rhombohedral Cd2BiCl (space group R3m) by LDA -> density of electronic states g(E) within roughly 0.2 eV on either side of the Fermi level 0.213 states/eV per atom, Fermi-surface average of vF 4.634 10⁵ m/s
Sr2NbZrO6 (space group P4/mmm) by PBE -> ρ_calc 5.409 g/cc, average nearest-neighbour interatomic distance 2.215 Å, cell length a 4.117 Å, lattice parameter c 8.249 Å, average nearest-neighbor distance at the 6-coordinate Nb site 2.045 Å
tetragonal Ca3BiPO7 (space group I4mm) by PBE -> formation energy per atom -2.09 eV per atom
ScIn2AlO6 (space group R3), +2% uniaxial strain along [0001] by PBE -> electron effective mass 0.31 m0
tetragonal Zn3S2Te (space group I-4m2), biaxially strained by -4.5% in the (001) plane, cell otherwise fixed by PBE -> average nearest-neighbour interatomic distance 2.357 Å, shortest Zn–neighbor distance in the first coordination shell 2.318 Å, longest Zn–neighbour distance in the first coordination sphere 2.547 Å
orthorhombic CaHf2O5 (space group Cmcm), -0.75% (001) biaxial strain by LDA -> V/N 13.8 Å^3/atom
monoclinic ordered Ga0.25Al0.75N (space group Cm) by PBEsol -> V/N 10.7 Å^3/atom
sinoite (Si2N2O), -1.2% (010) biaxial strain by PBE (remark: doubtful) -> hole effective mass mh* harmonically averaged over directions 2.780 m0